First-principles data

| Crystal | Space group | Method | Mean atomic volume [Å^3/atom] |
|---|---|---|---|
| cubic Rh3Cr | Pm-3m | r2SCAN | 13.6 |
| SbAsN2O2 | P1 | r2SCAN | 17.3 |